DFT results

C$_8$H$_{24}$Ge$_4$MnN$_2$S$_{10}$ [I$\bar{4}$]; r2SCAN+rVV10; average QTAIM atomic volume of N 7.2 Å3; average QTAIM atomic volume of H 5.9 Å3; average QTAIM atomic volume of Mn 15.0 Å3; average QTAIM atomic volume of Ge 13.0 Å3; average QTAIM atomic volume of C 8.8 Å3; average QTAIM atomic volume of S 33.3 Å3
Au$_5$CuMn [P4/mmm]; DFT-r2SCAN; average QTAIM atomic volume of Mn 11.0 Å3; average QTAIM atomic volume of Cu 10.7 Å3; average QTAIM atomic volume of Au 19.6 Å3
Sn$_2$Y$_3$La$_2$ [C2/m]; DFT-r2SCAN; average QTAIM atomic volume of La 31.1 Å3; average QTAIM atomic volume of Y 26.7 Å3; average QTAIM atomic volume of Sn 45.1 Å3
C24H28B2CaN16O2 [P-1]; r2SCAN+rVV10; average QTAIM atomic volume of Ca 12.5 Å3; average QTAIM atomic volume of B 1.4 Å3; average QTAIM atomic volume of C 10.3 Å3; average QTAIM atomic volume of O 20.4 Å3; average QTAIM atomic volume of N 14.2 Å3; average QTAIM atomic volume of H 5.8 Å3
CaSiTeO$_6$ [P312]; DFT-r2SCAN; average QTAIM atomic volume of Ca 12.2 Å3; average QTAIM atomic volume of Si 2.6 Å3; average QTAIM atomic volume of Te 8.5 Å3; average QTAIM atomic volume of O 13.9 Å3
Yb2ScTaO6 [P21/c]; DFT-r2SCAN; average QTAIM atomic volume of Yb 13.7 Å3; average QTAIM atomic volume of Sc 8.3 Å3; average QTAIM atomic volume of Ta 9.2 Å3; average QTAIM atomic volume of O 12.8 Å3
Pd$_4$Mn [I4/m]; DFT-r2SCAN; average QTAIM atomic volume of Mn 10.9 Å3; average QTAIM atomic volume of Pd 15.9 Å3
Y3Mg3Pd2Cu [P-62m]; DFT-r2SCAN; average QTAIM atomic volume of Y 17.6 Å3; average QTAIM atomic volume of Mg 8.7 Å3; average QTAIM atomic volume of Pd 37.7 Å3; average QTAIM atomic volume of Cu 39.1 Å3